First-principles data

| crystal | space group | system | method | result |
|---|---|---|---|---|
| ordered W0.5Mo0.5Ge0.5Si1.5 | P4mm | neutral antisite Ge on the Mo sublattice, 24-atom cell, μ_i = μ_i(pure element) | PBEsol | energy of formation 5.50 eV |
| ordered In0.75Ga0.25P0.25As0.5Sb0.25 | Pm | - | PBE | mean atomic volume 29.4 Å³ per atom |